Computed values

When near-interface O vacancy in GeO2/Ge(001) (3.5 Å into the amorphous GeO2 from interface 2, at a site bonded to 2 Ge) is calculated with HSE (remark: one site in one model; one charge is only metastable; this method missed its lab check), the vertical level above valence band of Ge (charge -2 to -1) is 0.46 eV, the relaxation energy after the vertical transition (charge -2 to -1) is 0.84 eV and the mass-weighted displacement ΔQ between the charge states (-1/-2) is 9.5 amu^½ Å.